| compound | symmetry | case | functional | remark | result |
|---|---|---|---|---|---|
| V2RhC | R3m | - | PET-OMAD-S (machine-learned potential) | - | C44 79.60 GPa; Voigt-Reuss-Hill Poisson ratio ν_VRH 0.310; vL (polycrystal) 6.925 km s⁻¹; isotropic aggregate VS 3.632 km s⁻¹; Debye temperature (elastic) 541.4 K |
| Rh2CoAl4 | R-3m | - | MACE-MPA-0 (machine-learned potential) | without LO-TO splitting | ω_max(Γ) 326 cm⁻¹ |
| Cd2Zn4S3Se3 | P3m1 | - | rVV10 | - | calculated minimum direct band gap 0.505 eV |
| ZnIn2SiP4 | I-42m | - | PBEsol | without LO-TO splitting | ω_max(Γ) 447 cm⁻¹ |
| Ce2N2S | P-3m1 | using the Ce2N2Se cell parameters | PET-OMat-S (machine-learned potential) | without LO-TO splitting | ω_max(Γ) 439 cm⁻¹ |
| AlGaAsSb | Cc | - | HSE06 | - | volume 25.9 Å^3/atom |
| BeZn3Se4 | P3m1 | - | PET-OMAD-S+D3(BJ) (machine-learned potential) | - | isotropic average of the lattice thermal conductivity tensor at room temperature 15.08 W/(m·K); κL (⊥ c, 300 K) 16.54 W/(m·K); c-axis lattice thermal conductivity at room temperature 12.16 W/(m·K); orientation-averaged phonon thermal conductivity at room temperature for isotopically pure material 15.96 W/(m·K) |
| LiScIrAs | F-43m | - | PBEsol | without LO-TO splitting | ω_max(Γ) 378 cm⁻¹ |
| LiTiPdGa | F-43m | - | r²SCAN | - | lattice constant a 6.096 Å; mass density 6.772 g/cc; average distance from each atom to its closest neighbor 2.640 Å |
| Ti2Pt2PbSi | P-4m2 | - | LAK | - | formation energy from the elements -0.72 eV atom⁻¹ |
| LaInSe2 | P2_1 | - | r²SCAN+D3(BJ) | - | conduction-band effective mass 0.57 m_0 |
| SrPbSe2 | P4/mmm | - | r²SCAN-L | - | formation energy from the elements -1.48 eV atom⁻¹ |
| RbLiGa2S4 | I-4 | - | r²SCAN+D3(BJ) | doubtful | directionally averaged hole effective mass (harmonic mean) 1.091 m_0 |
| RaPtBr6 | R-3m | - | PET-MAD-S 1.6 (machine-learned potential) | - | B0 21 GPa |
| Fe3GaAl2 | P4/mmm | -1.2% (001) biaxial strain | PET-OMat-S (machine-learned potential) | without LO-TO splitting | ω_max(Γ) 334 cm⁻¹ |
| Na2MgHgF6 | R3 | uniaxial [1-100] strain of -1% | HSE06 | - | calculated minimum direct band gap 5.087 eV |